CaMg2Cu3As3 [Amm2] was studied in HSE, where its theoretical density equals 5.40 g/cm3 and its energy relative to competing phases equals 37 meV per atom.
Ag₆Mo₁₀O₃₃ [No. 2] was studied in r2SCAN+rVV10, where its theoretical density equals 5.57 g/cm3, its energy relative to competing phases equals 13 meV per atom and its energy of cohesion equals 5.29 eV atom⁻¹. Experimentally, it has a density of 5.26 g/cm³ (single crystal, X-ray density).
Ag₂Mg₂TeO₆ [No. 12] was studied in r²SCAN, where its theoretical density equals 5.34 g/cm3, its energy relative to competing phases equals 17 meV per atom and its energy of cohesion equals 4.18 eV atom⁻¹.
Li₂PuO₃ [No. 65] was studied in r²SCAN, where its theoretical density equals 6.84 g/cm3, its energy relative to competing phases equals 35 meV per atom and its energy of cohesion equals 5.23 eV atom⁻¹.
CrCl [P2/c] was studied in r2SCAN+U, where its theoretical density equals 3.40 g/cm3.
body-centered tetragonal zinc(II) oxide was studied in r²SCAN, where its theoretical density equals 5.47 g/cm3, its energy relative to competing phases equals 33 meV per atom and its energy of cohesion equals 3.76 eV atom⁻¹. As measured, ZnO (P63mc) has a cohesive energy of 728.18 kJ/mol (enthalpy of atomisation at 298.15 K). As measured, ZnO (zincite, P63mc) has a density of 5.68 g/cm³ (from specific gravity).
Fe2In2Cr7S16 [Pm] was studied in r²SCAN, where its theoretical density equals 3.90 g/cm3, its energy relative to competing phases equals 4 meV per atom and its energy of cohesion equals 4.09 eV atom⁻¹.
Within r2SCAN+U, MnTiO₄ [No. 113] is found to have a theoretical density of 4.68 g/cm3.